Simulation summary

SrCa3Hf4O12 (Pm), Ba substituting for Ca (site 2 of 3), 1 in 6 by r²SCAN+rVV10 → energy of substitution 0.56 eV
PbCdSnTe3 (P1), neutral Cd vacancy (site 1 of 2), 36-atom cell by HSE06 hybrid DFT → calculated largest gap near EF 0.201 eV, calculated E_gap (HOMO-LUMO) 0.000 eV
TaAl6 (I4/mmm) by DFT (PBEsol) → density of states within about 0.2 eV of the Fermi energy 0.363 states/eV per atom
LaZnSi (P-6m2), Zn-site Li, 1 in every 8 substituted by DFT-LDA (remark: doubtful: it includes the strain energy of another functional's geometry) → energy of substitution 0.65 eV
B2PSb (R3m), (11-20) surface, film 5.2 angstroms in thickness by DFT (PBEsol) (remark: doubtful) → WF 5.35 eV
ZnSnWO6 (P-31c) by GW (G0W0 from r²SCAN) → calculated electronic band gap 3.87 eV
BaSrPtSi (R3m), (11-20) surface, film 10.7 angstroms in thickness by DFT (PBEsol) → WF 2.71 eV
CoPt3Cu8Al2 (Pm) by EAM (force field) → speed of sound (shear waves, polycrystal) 1.788 km/s, Debye temperature derived from elastic moduli 254.6 K
BaAl2S4 (P4/nbm), (100) surface, film 15.3 angstroms in thickness by DFT-LDA (remark: doubtful: it includes the strain energy of another functional's geometry) → γ_surf 0.34 J/m^2
ZnCdHg8S4Se6 (C222) by Stillinger-Weber (force field) → cell volume per atom 26.3 A^3/atom
Bi4S5Se (C2/m), (010) surface, film 4.0 angstroms in thickness by HSE06 hybrid DFT → valence band maximum below the vacuum level 6.06 eV
YScInAl (P4mm), neutral Sc on the Y site, 32-atom supercell, referenced to the pure elements by r2SCAN meta-GGA → defect formation energy 0.20 eV